HISS gives an In vacancy near the interface of Al2O3 on In-terminated InP(001) (6.5 Å into the InP from interface 1, the upper cation-terminated (001) face of InP against Al2O3, at a site bonded to 4 P) (remark: one site in one model; shallow levels aren't counted; the defect moves or rebonds away from this site) a q(EF = E_VBM), InP of 1 e and a thermodynamically stable charge state at EF = E_CBM in InP of -3 e.
B3LYP-D4/C-PCM with no outer waters gives [As(H₃SiO₄)₂(OH)]⁰(aq) (trigonal pyramidal, singlet, ligand bound by 2 O, protonated at O ×6; ligand, in any protonation state: silicate) a highest harmonic vibrational frequency of 3814 cm⁻¹.
DD-PBE0 on HSE06 geometries predicts that the lanthanum–hydrogen complex (La_{Zr}–Hᵢ) in ordered Hf₀.₅Zr₀.₅O₂ (space group Pc) (polar orthorhombic phase, Hf and Zr in alternate (001) planes, charge +1, spin 1/2, about C1 symmetry, nucleus: Hf with 7 O at 2.02 to 2.34 Å, 2.08 Å from the atom with the most spin) (remark: a lower, rearranged state exists; the isotropic part lacks core polarization) has an A_iso(¹⁷⁷Hf) of -23.0 MHz and a ¹⁷⁷Hf dipolar HFC A_dip (A∥ = A_iso + 2A_dip) of -0.95 MHz.
PBEsol on r²SCAN geometries gives the recoil ejection of Ge from the surface of O/Ge(100) at a coverage of 3.1 nm⁻² (substrate initially bare with p(2×2) buckled dimers) (kick along the outward normal to the Ge atom, which has 1 Ge-Ge and 3 Ge-O bonds to the surface and is outermost, 1.28 nm² cell at 0 K) (remark: the same calculation in r2SCAN missed its lab check on differences between elements' cohesive energies) an E_removal (neutral Ge to infinite separation, unrelaxed) of 7.34 eV.
rev-vdW-DF2 gives the band of the antisymmetric C-H stretch of CH3 bonded to N (the 2nd highest in wavenumber of 3 such; 4 modes per cell) at the reacting site after the step N-H* + Hf(NMe2)4 → N-Hf(NMe2)3* + HNMe2 on amorphous Si₃N₄ with 4.3 NH₂/nm² and 4.3 NH/nm² (1.2 nm² cell) (remark: not checked against measurements; one small patch, and a learned potential made the glass; the product may have lower forms) an out-of-plane IR intensity per cell of 3.0 km/mol.
ωB97M-V/SMD//B3LYP-D4 gives the aqueous oxidation of the In-P bond of In(OH)2(H2O)-PH2 (a cluster model of InP) by H2O2 with H3O⁺ (3 further explicit waters, etchant at 1 mol/L, its parts already together, multistep oxidation) (remark: this method missed its lab check; includes the metal's uptake of water; the metal may hold too few waters) a free energy of the pre-reaction complex with respect to the isolated reactants at 25 °C of -61.9 kJ/mol and a Gibbs energy of the third transition state relative to the separated reactants (In-O forms and In-P breaks, 25 °C) of -342.9 kJ/mol.
rev-vdW-DF2 with HSE06 band edges gives the titanium interstitial in ordered AlSb₀.₅As₀.₅ (space group P-4m2) (an ordered alloy, with the pure elements as reservoirs) (remark: a lower state may be missing; not checked against measurements) a formation energy for EF in the middle of the band gap of 1.02 eV and a stable charge state q at midgap EF of 1 e.
r²SCAN+rVV10 predicts that the reaction O-H* + GaMe3 → O-GaMe2* + CH4 (first ligand exchange) on hydroxylated wurtzite ZnO(10-10) with 3.0 singly coordinated (terminal) OH, 3.0 bridging OH and 3.0 H₂O per nm² (1.34 nm² cell) has a TS distance between the H and C atoms that become bonded of 1.33 Å, a TS distance between the Ga and O atoms that become bonded of 3.17 Å, a d(O–H) at the TS (bond cleaved) of 1.33 Å, a d(Ga–C) at the TS (bond cleaved) of 2.22 Å and a lower bound on the TS imaginary frequency of 992 cm⁻¹.